Task: estimate the DFT-r2SCAN result for Y2Ag (#123).
Answer: maximum sphere-projected spin moment 0.62 μ_B

Q: What does DFT-r2SCAN give for MnAu4Zn2 (I4/mmm)?
A: The maximum sphere-projected spin moment is 4.12 μ_B.

Q: What does DFT-r2SCAN give for LaFe2GeC (#63)?
A: The maximum sphere-projected spin moment is 2.32 μ_B and the energy of the most stable non-altermagnetic spin configuration with respect to the most stable altermagnetic one is -178 meV per magnetic atom.

Task: estimate the DFT-r2SCAN result for CaIrO3 (calcium iridate) (#63).
Answer: maximum sphere-projected spin moment 0.41 μ_B and energy of the most stable non-altermagnetic spin configuration with respect to the most stable altermagnetic one -25 meV per magnetic atom

Task: estimate the r2SCAN+rVV10 result for Ba2Ag3US6 (C2/m).
Answer: maximum sphere-projected spin moment 1.21 μ_B

Q: What does DFT-r2SCAN give for Sr2AlRhO6 (#225)?
A: The maximum sphere-projected spin moment is 0.74 μ_B.

Task: estimate the r2SCAN+rVV10 result for TcHBrCl6 (P1).
Answer: maximum sphere-projected spin moment 1.85 μ_B

Q: What does DFT-r2SCAN give for Mn6GaAl (#123)?
A: The maximum sphere-projected spin moment is 3.78 μ_B.

Q: What does r2SCAN+U give for MnTaWO6 (#102)?
A: The maximum sphere-projected spin moment is 4.13 μ_B and the energy of the most stable non-altermagnetic spin configuration with respect to the most stable altermagnetic one is -17 meV per magnetic atom.

Q: What does r2SCAN+U give for NiSeO4 (nickel(II) selenate) (#63)?
A: The maximum sphere-projected spin moment is 1.72 μ_B, the splitting between spin-up and spin-down bands averaged over the top 1 eV of filled states is 0.022 eV, the average spin splitting in the lowest 1 eV of unoccupied states is 0.031 eV and the energy of the most stable non-altermagnetic spin configuration with respect to the most stable altermagnetic one is 1.9 meV per magnetic atom.

Q: What does r2SCAN+rVV10 give for Na2Pb3PuS6 (C2/m)?
A: The maximum sphere-projected spin moment is 4.10 μ_B.

Q: What does DFT-r2SCAN give for Sr2YCu3O7 (#47)?
A: The maximum sphere-projected spin moment is 0.38 μ_B.

Task: estimate the r2SCAN+U result for CsCoF3 (#12).
Answer: maximum sphere-projected spin moment 2.64 μ_B

Q: What does r2SCAN+rVV10 give for Cs2CuMoS4 (#70)?
A: The maximum sphere-projected spin moment is 0.55 μ_B.

Q: What does r2SCAN+U+rVV10 give for Rb3PbMn2Br9 (P-3m1)?
A: The maximum sphere-projected spin moment is 4.51 μ_B.

Task: estimate the DFT-r2SCAN result for AlPu3S6 (#36).
Answer: maximum sphere-projected spin moment 4.73 μ_B and energy of the most stable non-altermagnetic spin configuration with respect to the most stable altermagnetic one -11 meV per magnetic atom